formula & space group & case & theory & r2SCAN+U BTE mode-averaged phonon linewidth normalized by frequency at 600 K [%] & κ$_C$/(κ$_P$ + κ$_C$) at T = 600 K (r2SCAN+U phonon BTE) [%] \\
\hline
Ra2U2O7 & Imma & temperature: 600 & Boltzmann equation in r2SCAN+U & 7.60 & 46.00 \\
orthorhombic BaCr$_2$Si$_2$O$_7$ & Pnma & temperature: 600 & Boltzmann equation in r2SCAN+U & 4.41 & 41.30 \\
LaCr3O6 & Pnma & temperature: 600 & Boltzmann equation in r2SCAN+U & 1.83 & 18.72 \\
orthorhombic perovskite CrLaO3 & - & temperature: 600 & Boltzmann equation in r2SCAN+U & 4.21 & 18.68 \\